A15 Mo3Sn (Pm-3n) by r2SCAN meta-GGA → elastic constant (C11) 419 GPa, elastic constant (C12) 136 GPa, elastic constant (C44) 94.2 GPa
Bi2PdF8 (C2/m) by r2SCAN+rVV10 → elastic constant (C11) 149 GPa, elastic constant (C12) 73.1 GPa, elastic constant (C13) 57.8 GPa, elastic constant (C22) 211 GPa, elastic constant (C23) 78.2 GPa, elastic constant (C33) 71.3 GPa
Y6NiBr10 (P-1) by r2SCAN+rVV10 → elastic constant (C44) 14.4 GPa, elastic constant (C55) 13.3 GPa, elastic constant (C66) 13.9 GPa, elastic constant (C14) 0.8 GPa, elastic constant (C15) 0.3 GPa, elastic constant (C16) -0.8 GPa
ScNiAl4 (Cmcm) by r2SCAN meta-GGA → elastic constant (C11) 191 GPa, elastic constant (C12) 48.2 GPa, elastic constant (C13) 85.7 GPa, elastic constant (C22) 224 GPa, elastic constant (C23) 70.8 GPa, elastic constant (C33) 144 GPa